| crystal | space group | method | formation energy per atom [eV/atom] |
|---|---|---|---|
| monoclinic YScAlInN4 | Cm | SevenNet-0 (machine-learned potential) | -1.09 |